First-principles data

Compound	Symmetry	Case	Method	Remark	Result
BaMgGe	Pnma, no. 62	-	HSE06 hybrid DFT	-	calculated E_gap 0.43 eV
SrSc2FeO6	R-3, no. 148	-	HSE12s	-	average DOS within approximately ±0.4 eV of the Fermi level 0.271 states/eV per atom; DOS spin polarization near EF 99.99 %; maximum site-projected spin moment 3.983 Bohr magnetons
CrRu2	Pnma, no. 62	-	DFT (PBEsol)	-	average DOS within approximately ±0.4 eV of the Fermi level 0.864 states/eV per atom
RbGeVCl6	P312, no. 149	neutral He in an interstitial position, 27-atom supercell, elemental reference states	r2SCAN meta-GGA	-	E_f 0.04 eV
Al6SbPAs4	Cm, no. 8	-	PET-OMAD-S (machine-learned potential)	-	isotropic shear modulus μ (Hill approximation) 35.59 GPa; VRH-averaged elastic modulus E 90.53 GPa; frequency of the highest optical mode at Γ in the computed cell 396.1 cm⁻¹; formation energy referenced to the Imm2 phases of Al3PAs2 and Al3SbAs2 8.324 meV per atom; ν_VRH 0.272; calculated Vickers hardness (empirical relation) 5.374 GPa
Ga3AlP4	C2221	-	PBE0	-	calculated width of the largest electronic gap close to EF 2.940 eV; calculated energy gap between occupied and unoccupied states 2.940 eV
Mg2ZrAgAuGa2	P2/m, no. 10	-	r2SCAN meta-GGA	-	average DOS within approximately ±0.4 eV of the Fermi level 0.405 states/eV per atom; formation energy referenced to the R-3m phases of Mg2ZrAu2Ga2 and Mg2ZrAg2Ga2 2.739 meV per atom
V2CSi	P63/mmc	neutral Si-on-V antisite, 32-atom cell, from the pure elements	LAK	doubtful: it includes the strain energy of another functional's geometry	E_f 3.98 eV
platinum ditelluride	P-3m1, no. 164	Sb at the Pt position, 1/9 substitution	DFT-LDA	-	average DOS within approximately ±0.4 eV of the Fermi level 0.402 states/eV per atom
Hf2NbZr3GeSi2	Amm2, no. 38	-	DFT (PBEsol)	-	heat of formation -0.65 eV per atom
BaAgSbSe3	P21/m, no. 11	Bi at the Sb position, 1/4 substitution	DFT (PBEsol)	-	energy of substitution -0.38 eV
BiSbSSe2	P2/m, no. 10	-	rVV10	-	atomic volume 28.0 Å³/atom
Ag2V3S6Se	P31m, no. 157	neutral Ag-on-vanadium antisite, simulation box of 36 atoms	r²SCAN+SOC	-	average DOS within approximately ±0.4 eV of the Fermi level 0.318 states/eV per atom
Hf2MnB2	P4/mbm, no. 127	-	SevenNet-l3i5 (machine-learned potential)	-	stiffness matrix element C44 129.5 GPa; ν_VRH 0.291; longitudinal sound velocity vl (polycrystalline) 5.441 km/s; transverse acoustic velocity vT in polycrystalline form 2.956 km/s; Debye temperature from elastic constants 422.9 K
ScZn2Ga	P4/mmm, no. 123	Ge at the Ga position, with 25% germanium	PBEsol+SOC	-	average DOS within approximately ±0.4 eV of the Fermi level 0.464 states/eV per atom
InGaAl2N4	Amm2	neutral In-on-Ga antisite, 32-atom cell	HSE06 hybrid DFT	-	calculated width of the largest electronic gap close to EF 2.842 eV; calculated energy gap between occupied and unoccupied states 2.842 eV
BaMnN3	Cmcm, no. 63	-	HSE06 hybrid DFT	-	calculated E_gap 0.00 eV
TiNbC	R3m, no. 160	-	DFT-LDA	-	average DOS within approximately ±0.4 eV of the Fermi level 0.757 states/eV per atom
Rb2AgAsS4	P-1, no. 2	neutral Rb-site vacancy (8-fold site), 32-atom supercell, elemental reference states	r²SCAN+D4+SOC	doubtful: it includes the strain energy of another functional's geometry	E_f 3.87 eV
KLaSiS4	P21, no. 4	-	HSE06 hybrid DFT	-	calculated width of the largest electronic gap close to EF 3.739 eV; calculated energy gap between occupied and unoccupied states 3.739 eV
SrMgPdSi2	I-4m2, no. 119	Co at the Pd position, 1/5 substitution	r2SCAN meta-GGA	-	lattice parameter a 4.267 angstrom; unit cell dimension c 10.81 angstrom; mean dopant-site bond length (CN = 4) 2.502 angstrom; per-atom volume change ΔV/V0 -0.538 %
SrMn2Sb2	P-3m1, no. 164	S at the Sb position, 1/12 substitution	r2SCAN meta-GGA	doubtful	total spin moment per cell 0.306 Bohr magnetons; maximum site-projected spin moment 4.352 Bohr magnetons
PdNi2Sn4	C2/m	-	r2SCAN meta-GGA	-	calculated E_gap 0.00 eV
Ba5SnGe2	Fmmm, no. 69	-	r2SCAN meta-GGA	-	lattice parameter a 12.35 angstrom; cell parameter along the b axis 12.35 angstrom; unit cell dimension c 16.86 angstrom
Sc2Ni2Se7	Fd-3m, no. 227	-	r2SCAN meta-GGA	-	lattice parameter a 12.17 angstrom; density 5.596 g cm⁻³; mean NN distance 2.464 angstrom; average bond length from Ni to its 6 closest atoms 2.400 angstrom
La2Pt3Zn2	P21/m, no. 11	-	HSE06 hybrid DFT	-	average DOS within approximately ±0.4 eV of the Fermi level 0.428 states/eV per atom
SrFe2In3	Cmcm, no. 63	Ru at the Fe position, 1/8 substitution	WC	not the ground state; doubtful: it includes the strain energy of another functional's geometry	energy of substitution -0.48 eV
IrAgCu2Al4	P3m1	neutral Al-on-Ag antisite, 32-atom cell	r2SCAN meta-GGA	-	average DOS within approximately ±0.4 eV of the Fermi level 0.229 states/eV per atom
BaAgVTe3	P21/m, no. 11	-	HSE06 hybrid DFT	doubtful: it includes the strain energy of another functional's geometry	heat of formation -1.03 eV per atom
InSb3S6	Cmc21, no. 36	freestanding sheet, 2-layer	rVV10	doubtful: two programs disagree under rVV10	harmonic average of the effective mass of holes over crystal directions 2.167 m_e
Rh3S8	R-3	neutral S vacancy (3-fold site), 33-atom cell, Rh-rich	DFT (PBEsol)	-	E_f 1.01 eV
HfCu4Al	F-43m, no. 216	neutral Cu-on-Hf antisite, 48-atom supercell, elemental reference states	DFT-LDA	doubtful: it includes the strain energy of another functional's geometry	E_f 0.63 eV